Simulation summary

Task: estimate the r²SCAN+D4 result for GaTeI (space group #58).
Answer: atomic volume 35.5 A^3/atom

Q: What does r²SCAN give for MgHf2ZnAl8 (space group #44)?
A: The magnetic moment is 0.00 μB/atom.